Computed values

Within LC-ωPBE-D3(BJ)/SMD//B3LYP-D4, Si–Ge oxidation by HO2⁻(aq) in SiGe modeled as the SiH(GeH3)(SiH3)-GeH3 cluster (3 further explicit waters, etchant at 1 mol/L, multistep oxidation) (remark: this method missed its lab check) is found to have a Gibbs energy change ΔG for forming the prereaction complex from the separated reactants at 25 °C of 16.7 kJ mol⁻¹, a ΔG_TS1 relative to the sum of the isolated reactants (Si–O bond making, T = 25 °C) of 43.5 kJ mol⁻¹, a G_rel of the intermediate (adduct, 25 °C, separated reactants as reference) of 30.5 kJ mol⁻¹, a Gibbs free energy of TS2 (Ge–O bond formation, Si–Ge and O–O bond cleavage) relative to the separated reactants at 25 °C of 77.6 kJ mol⁻¹ and a free energy of the product complex with respect to the isolated reactants at 25 °C of -398.2 kJ mol⁻¹.
Within ωB97M-V/SMD//B3LYP-D4, the aqueous cleavage of the Ti-N bond of Ti(NH2)3-NHTi(NH2)3 (a cluster model of a nitrogen-rich nitride of Ti) by HO2⁻ (keeping its O-O bond) (3 further explicit waters, etchant at 1 mol/L, direct path with no adduct) (remark: this method missed its lab check; includes the metal's uptake of water; the metal may hold too few waters; forms with a further bridge, which can be much lower, were left out) is found to have a Gibbs energy change ΔG for forming the prereaction complex from the separated reactants at 25 °C of -278.5 kJ mol⁻¹, a ΔG‡ relative to separated reactants (Ti-O forming, Ti-N breaking, 25 °C) of -249.9 kJ mol⁻¹ and a free energy of the product complex with respect to the isolated reactants at 25 °C of -317.9 kJ mol⁻¹.
the aqueous cleavage of the Si-N bond of Si(OH)2-NH in the ring Si(OH)2NH(SiH2NH)3 (a cluster model of silicon nitride) by OH⁻ (3 further explicit waters, etchant at 1 mol/L, associative path) was studied in ωB97M-V/C-PCM//B3LYP-D4 (remark: this method missed its lab check), where its Gibbs energy change ΔG for forming the prereaction complex from the separated reactants at 25 °C equals -8.8 kJ mol⁻¹, its ΔG_TS1 referenced to the separate reactants (Si–O bond making and H transfer, T = 25 °C) equals 44.9 kJ mol⁻¹, its free-energy difference at 25 °C (first intermediate, an adduct, minus separated reactants) equals -0.8 kJ mol⁻¹, its ΔG(IM2) relative to isolated reactants (adduct, T = 25 °C) equals 58.5 kJ mol⁻¹ and its free energy of the product complex with respect to the isolated reactants at 25 °C equals -33.8 kJ mol⁻¹.
Within ωB97M-V/SMD//B3LYP-D4, the reaction of the MoO3 model cluster MoO2(OH)-OMoO2OH with two molecules of HF in water that breaks the Mo–O bond (3 further explicit waters, etchant at 1 mol/L, its parts already together, a path on which the metal first binds the new group) (remark: this method missed its lab check; includes the metal's uptake of water; the metal may hold too few waters; forms with a further bridge, which can be much lower, were left out) is found to have a Gibbs energy change ΔG for forming the prereaction complex from the separated reactants at 25 °C of 28.6 kJ mol⁻¹, a ΔG_TS1 relative to the sum of the isolated reactants (Mo–F bond making, T = 25 °C) of 39.3 kJ mol⁻¹, a Gibbs energy change at 25 °C from the separated reactants to the first intermediate (bond uncleaved, metal bearing a new group other than water) of -0.7 kJ mol⁻¹, a ΔG_TS2 (Mo-F bond forming + H transfer, T = 25 °C, relative to the free reactants) of 5.6 kJ mol⁻¹, a G_rel of intermediate 2 after coordination of a new non-water ligand to the metal and before bond cleavage (25 °C, reference: separated reactants) of -23.0 kJ mol⁻¹ and a Gibbs free energy of TS3 (H transfer) relative to the separated reactants at 25 °C of -13.5 kJ mol⁻¹.
Within ωB97M-V/C-PCM//B3LYP-D4, the aqueous cleavage of the Si-N bond of Si(OH)3-N(SiH3)2 (a cluster model of silicon nitride) by H2F3⁻ (3 further explicit waters, etchant at 1 mol/L, associative path) (remark: this method missed its lab check) is found to have a Gibbs energy change ΔG for forming the prereaction complex from the separated reactants at 25 °C of 11.9 kJ mol⁻¹, a ΔG_TS1 relative to the sum of the isolated reactants (Si–F bond making, T = 25 °C) of 48.3 kJ mol⁻¹, a free-energy difference at 25 °C (first intermediate, an adduct, minus separated reactants) of 45.2 kJ mol⁻¹, a Gibbs free energy change from the isolated reactants to the second transition state (hydrogen transfer) at 25 °C of 62.0 kJ mol⁻¹, a ΔG(IM2) relative to isolated reactants (adduct, T = 25 °C) of 16.3 kJ mol⁻¹ and a ΔG‡ for Si-N bond cleavage via TS3 measured from the separated reactants at 25 °C of 19.8 kJ mol⁻¹.
Within DLPNO-CCSD(T)/CBS//B3LYP-D4 plus ωB97M-V/SMD solvation, the aqueous Si-Si bond oxidation reaction SiH2(SiH3)-SiH3 + H2O2 (cluster model of silicon) (3 further explicit waters, etchant at 1 mol/L, multistep oxidation) (remark: this method missed its lab check) is found to have a Gibbs energy change ΔG for forming the prereaction complex from the separated reactants at 25 °C of 33.9 kJ mol⁻¹, a Gibbs activation energy ΔG‡ of TS1 measured from the separate reactants (2 H transfers with formation of the Si-O bond, 25 °C) of 127.6 kJ mol⁻¹, a Gibbs free energy of the intermediate (bond intact) relative to the separated reactants at 25 °C of 126.4 kJ mol⁻¹, a G(TS2) − G(separated reactants) for Si–O bond making, Si–Si and O–O bond breaking and H transfer at 25 °C of 140.4 kJ mol⁻¹ and a free energy of the product complex with respect to the isolated reactants at 25 °C of -465.5 kJ mol⁻¹.
Within LC-ωPBE-D3(BJ)/SMD//B3LYP-D4, the aqueous Si(CH2SiH3)(OH)2-NHSiH3 + HF2⁻ reaction (Si–N cleavage, SiCN cluster model) (3 further explicit waters, etchant at 1 mol/L, associative path) (remark: this method missed its lab check) is found to have a Gibbs energy change ΔG for forming the prereaction complex from the separated reactants at 25 °C of 19.2 kJ mol⁻¹, a ΔG_TS1 relative to the sum of the isolated reactants (Si–F bond making, T = 25 °C) of 67.8 kJ mol⁻¹, a G_rel of the intermediate (adduct, 25 °C, separated reactants as reference) of 12.0 kJ mol⁻¹ and a free energy of the product complex with respect to the isolated reactants at 25 °C of -19.3 kJ mol⁻¹.
Si–O scission (cluster: Si(CH3)(OH)2-OSiH3, model for: low-k OSG, etchant: HF, solvent: water) (3 further explicit waters, etchant at 1 mol/L, associative path) was studied in r2SCAN-D4/SMD//B3LYP-D4 (remark: this method missed its lab check), where its Gibbs energy change ΔG for forming the prereaction complex from the separated reactants at 25 °C equals 8.6 kJ mol⁻¹, its ΔG_TS1 referenced to the separate reactants (Si–F bond making and H transfer, T = 25 °C) equals 64.2 kJ mol⁻¹, its free-energy difference at 25 °C (first intermediate, an adduct, minus separated reactants) equals 55.6 kJ mol⁻¹, its ΔG(IM2) relative to isolated reactants (adduct, T = 25 °C) equals 46.2 kJ mol⁻¹ and its free energy of the product complex with respect to the isolated reactants at 25 °C equals 4.6 kJ mol⁻¹.